crystal, space group, method, modulus of elasticity in shear [GPa], E [GPa]
BaGeIrSc₂, P4/nmm, r2SCAN, 18, 43
Sr4PdSe3, R-3m, r2SCAN+rVV10, 27, 68
Ga₂Mg₃NaPt₂, P3m1, r2SCAN, 32, 84
CrLi₁₆Ni₄O₃₂P₇, P1, r2SCAN+U, 30, 75